At the r2SCAN level, tetragonal LaSc2InN [P4/mmm] (remark: doubtful: the cell and its end members may not have kept one structure) shows an enthalpy of mixing ΔH_mix from the Pm-3m end members Sc3InN and La3InN of 166.6 meV per atom.